Calculated properties

hydroxylated α-cristobalite SiO$_{2}$(101) (single silanols, 4.9 OH/nm²), band of the antisymmetric C-H stretch of CH3 bonded to Si (6 modes per cell) at the reacting site before the step O-SiMe3* + SiCl4 → O-SiCl3* + SiMe3Cl (earlier: SiMe3(NMe2) binds at O-H and loses NMe2 as HNMe2), computational cell 1.6 nm² in area by r2SCAN+rVV10 => mean length of the stretching bonds 1.095 Å, Cartesian force constant between the bond's two atoms (along the bond) 30.0 eV/Å²